BaIn2ThBr8 [Pmmm] was studied in r2SCAN+rVV10, where its calculated energy band gap equals 2.21 eV.

Within DFT (r2SCAN), FrKBr2 [R-3m] is found to have an electronic band gap at the r2SCAN level without SOC of 4.62 eV.

Within r2SCAN+U, Ra2CrNpO6 [Fm-3m] is found to have a Vzz(O) of 4.21 ×10²¹ V/m², an O quadrupolar asymmetry parameter ηQ of 0.23, an O quadrupolar coupling constant CQ (absolute value) of 2.60 MHz and a highest O NQR frequency of 0.773 MHz.

Within r2SCAN shifted to the HSE06 gap, Pb3GeO5 [P21] is found to have a n(0) of 2.21, a clamped-ion dielectric permittivity ε(∞) of 4.89, a real part of the complex refractive index at 589 nm of 2.31, a birefringence in the long-wavelength limit of 0.069, a birefringence at 589 nm of 0.083 and a constringence of 17.